SevenNet-0 (machine-learned potential) run on Ba3Sc2O5F2 (I4/mmm, tetragonal) (remark: without LO-TO splitting) finished: highest zone-center phonon frequency = 672 cm-1
PBE+U run on Ho2Mn3Sb3O14 (C2/m, monoclinic) finished: volume = 12.4 Å³/atom
GGA-PBE run on Hf2Si3CGe4 (R3m, rhombohedral) (remark: doubtful) finished: density of states within about 0.2 eV of the Fermi level = 0.435 states/eV per atom
AM05 run on CsRbCl2 (P4/mmm) finished: formation energy = -1.87 eV/atom
r2SCAN+D3(BJ) run on indium(III) nitride (remark: doubtful: so small a gap may close between the k-points) finished: calculated band gap = 0.07 eV; vs experiment: band gap = 0.7 eV (wurtzite, 298 K, approximate)
PET-OMAD-S+D3(BJ) (machine-learned potential) run on Al4SbAs3 (P-43m), +1.5% biaxial strain in the (001) plane (remark: without LO-TO splitting) finished: highest zone-center phonon frequency = 381 cm-1
optB88-vdW run on GaBPSb (R3m, rhombohedral) finished: volume = 19.5 Å³/atom
PBE+D3(BJ) run on TaPtS4 (C2/m) finished: density = 7.322 g/cm³, mean distance to the nearest neighbour = 2.426 Å, lattice constant a = 12.48 Å, lattice constant b = 3.488 Å, lattice constant c = 5.970 Å, β of the conventional cell = 118.3 °
GGA-PBEsol run on Cu2CdSnO4 (C2/m) (remark: doubtful: the gap is so narrow that the bands may be crossed or inverted) finished: calculated band gap = 0.10 eV
CHGNet 0.3.0 (machine-learned potential) run on Fe3CoNi2 (Pmmm) finished: volume = 11.2 Å³/atom
GGA-PBE run on boron phosphide (Fm-3m, cubic) finished: density of states within about 0.2 eV of the Fermi level = 0.370 states/eV per atom, mean Fermi velocity = 11.20 10⁵ m/s, energy relative to the zinc blende structure = 1063 meV/atom
DFT-LDA run on hcp In (P63/mmc), started as hcp finished: density of states within about 0.2 eV of the Fermi level = 0.455 states/eV per atom, shear modulus (Hill average) = 2.89 GPa, Young's modulus (Hill average) = 8.51 GPa, energy relative to the bcc structure = -6.21 meV/atom, Poisson's ratio (Hill average) = 0.471, longitudinal speed of sound in a polycrystal = 2.620 km/s; vs experiment: In (A6, I4/mmm): shear modulus = 3.68 GPa; In (I4/mmm): Young's modulus = 10.7 GPa (298 K), longitudinal speed of sound = 2.56 km/s (polycrystal, 293 K); In (tetragonal, I4/mmm): Poisson's ratio = 0.45
PET-OMAD-S (machine-learned potential) run on SnPbGe2 (Pmm2, orthorhombic), (100) in-plane biaxial strain of -0.8% finished: lowest optical phonon at the zone centre (negative if imaginary) = 33.08 cm⁻¹
GGA-PBEsol run on AuAl2Bi2 (C2/c, monoclinic), +0.5% [001] uniaxial strain finished: density of states within about 0.2 eV of the Fermi level = 0.361 states/eV per atom, energy relative to the unstrained cell = 0.249 meV/atom, uniaxial stress, positive in tension = 0.400 GPa
SevenNet-l3i5 (machine-learned potential) run on YCd4SbO4 (P4/mmm, tetragonal) finished: bulk modulus = 70 GPa
GGA-PBEsol run on W2TaSi6 (C2/m, monoclinic) finished: volume = 13.8 Å³/atom
r2SCAN meta-GGA run on SnPb2SiGe4 (Amm2, orthorhombic), +1.5% (010) biaxial strain, out-of-plane dimension fixed (remark: doubtful: the average over energy may be far from the value at the Fermi level itself, and can even change the other way) finished: density of states within about 0.2 eV of the Fermi level = 0.083 states/eV per atom
GGA-PBEsol run on SrCa6Cd (P4/mmm, tetragonal), (001) in-plane biaxial strain of -1.6% finished: density of states within about 0.2 eV of the Fermi level = 1.137 states/eV per atom, energy relative to the unstrained cell = 1.285 meV/atom, mean in-plane stress, positive in tension = -0.263 GPa
RPBE run on CaCoNiAs2 (I-4m2, tetragonal), (110) in-plane biaxial strain of +2% finished: density of states within about 0.2 eV of the Fermi level = 0.719 states/eV per atom, spin polarisation near the Fermi level = -28.85 %, largest spin moment on one atom = 0.718 μB
revPBE run on TiVSiGe (Pmm2, orthorhombic) finished: density of states within about 0.2 eV of the Fermi level = 0.594 states/eV per atom
GFN1-xTB (tight binding) run on ZrTi5N6 (C2/m, monoclinic), (001) in-plane biaxial strain of -3% finished: energy relative to the unstrained cell = 23.12 meV/atom, mean in-plane stress, positive in tension = -14.51 GPa
GGA-PBEsol run on Ni6As2P (P-6, hexagonal), (0001) in-plane biaxial strain of +2.25% finished: energy relative to the unstrained cell = 7.004 meV/atom, mean in-plane stress, positive in tension = 3.793 GPa
HSE06 hybrid DFT run on cuprous selenide (Pn-3m, cubic), external pressure of 1.5 GPa finished: calculated smallest direct gap = 2.903 eV; vs experiment: Cu2Se (fluorite, Fm-3m) at ambient pressure: band gap = 1.2 eV (300 K, direct, uncertain)
HSE06@PBE run on HZO (P21, monoclinic), (100) in-plane biaxial strain of -1.6% finished: calculated band gap = 5.64 eV